{"formula": "monoclinic AlMo", "sg": "C2/m", "xc": "r2SCAN", "average distance from the Al site to its 14 nearest neighbors [Å]": 2.887}